| compound | functional | remark | surface-diffusion hop rate per path, second-lowest-barrier direction, 25 °C [s⁻¹] | surface-diffusion hop rate per path, second-lowest-barrier direction, 100 °C [s⁻¹] | surface-diffusion hop rate per path, second-lowest-barrier direction, 250 °C [s⁻¹] | surface-diffusion hop rate per path, second-lowest-barrier direction, 400 °C [s⁻¹] |
|---|---|---|---|---|---|---|
| Ag/Rh(110) (single adatom) | transition-state theory on RPBE with PBEsol's prefactor | the same calculation in r2SCAN+rVV10 missed its lab check on barriers | 1.1 | 340 | 240000 | 9e+06 |
| Al/Cu(110) (single adatom, 3% biaxial compression) | transition-state theory on r2SCAN+rVV10 | not checked against measurements; the adatom is metastable, as it's lower once it enters or rearranges the surface | 8.7e-09 | 0.00014 | 8.6 | 3900 |